Computed values

compound & symmetry & system & method & remark & result \\
\hline
orthorhombic IrLaGe2 & Cmcm & - & PET-OMAD-S (machine-learned potential) & - & lowest optical phonon at the zone centre (negative if imaginary) -35.79 cm⁻¹ \\
hexagonal AuNiMn4N2 & P-6m2 & - & HSE06 & - & largest spin moment on one atom 3.611 μB \\
monoclinic CrInScF6 & C2 & (100)-oriented surface, 11.6 Å slab & r2SCAN+rVV10 & - & ionization energy 5.19 eV \\
orthorhombic GaCsH4 & Pnma & (100)-oriented surface, 9.9 Å slab & HISS+SOC & doubtful: the cells may differ in a second way, such as a distortion that only some of them made, so their differences needn't come from the stated change & theoretical smallest direct gap 6.289 eV \\